Computed values

| compound | space group | functional | E_f [eV/atom] | expt. |
|---|---|---|---|---|
| PbSb2O6 | P-31m | r²SCAN+rVV10 | -1.60 | - |
| GeHPO₃ | Pc | r2SCAN | -1.54 | - |
| Bi₂SrSb | P4/mmm | PBEsol | -0.49 | - |
| NaBO₂ | I-42d | HSE06 | -2.25 | NaBO2 (R-3c): formation enthalpy -975.7 kJ/mol (298 K) |